Within r²SCAN+rVV10//rev-vdW-DF2, W(OH)* + H* → W* + H2O* on the silicon-terminated (112) surface of tetragonal WSi2 (remark: the same calculation in rev-vdW-DF2 missed its lab check; the saddle is only one stage's, and another may be higher; DFT didn't follow the whole path) is found to have an activation energy relative to the separately adsorbed reactants of 2.63 eV.
Interstitial H in YAl3N4 in Cm (an ordered alloy) was studied in hybrid DFT (HSE06) (remark: a lower state may be missing; the host's gap may be too narrow), where its (+1/-1) thermodynamic transition level above the valence band edge equals 3.01 eV and its (+1/-1) thermodynamic transition level below the conduction band edge equals 0.73 eV.
An antimony substitutional on aluminum in wurtzite AlN in P6_3mc (q = +2, defect density 1×10²⁰ cm⁻³, without phonon-carrier scattering) was studied in r²SCAN + T-matrix and Boltzmann transport (remark: this method missed its lab check on dopants that give free carriers; the defect's scattering is probably a little low), where its κ_L (⊥ c, 300 K) equals 128 W/mK and its κ_ph(300 K) along c equals 126 W/mK.
Within CCSD(T)//ωB97X-D3(BJ), gaseous SiCl3Br (name: bromotrichlorosilane) (remark: not checked against measurements) is found to have an adiabatic electron affinity of 0.81 eV and an anion vertical electron detachment energy (VEDE) of 2.76 eV.
Within r²SCAN-D4//PBE0-D3(BJ), the gas-phase reaction PH2(OiPr) → PH2 + OiPr (remark: not checked against measurements) is found to have a bond dissociation energy at 298 K (as an enthalpy) of 306.3 kJ/mol.
Within DFT (r2SCAN), ZnO in P6_3mc (wurtzite-type, sheared along [0001] on (10-10) with the remaining stresses relaxed to zero) (remark: on a k-mesh that may miss the band edges) is found to have a calculated band-gap energy under 17.5% shear deformation of 1.07 eV, a calculated band-gap energy under 21% shear deformation of 1.03 eV, a calculated band-gap energy under 24.5% shear deformation of 1.00 eV and a calculated band-gap energy under 28% shear deformation of 0.97 eV.
thermal ALD of Rh on Rh(111) from Rh(cod)Cp, then NH3 (doses: 10 Pa for 2 s then 100 Pa for 10 s, with 5 s purges, cod: 1,5-cyclooctadiene) was studied in a mean-field microkinetic model on RPBE//rev-vdW-DF2 (worse than guessing on published processes) (remark: this model missed its lab check; the model has no sink for the precursor's carbon, so any that stays limits growth; no growth of Rh; that may be false, as this functional puts deposition too far uphill), where its net Rh atom uptake per ALD cycle at 100 °C equals 0.00 atoms/nm², its net Rh atom uptake per ALD cycle at 200 °C equals 0.00 atoms/nm², its net Rh atom uptake per ALD cycle at 300 °C equals 0.00 atoms/nm² and its net Rh atom uptake per ALD cycle at 400 °C equals 0.00 atoms/nm².
Within DFT (r2SCAN), Σ3 (112)[1-10] STGB in fcc Ag (remark: not checked against measurements; a lower structure may exist; the work of separation may be too high; may depend on the cell's size) is found to have an interfacial work of separation of 1.72 J m⁻².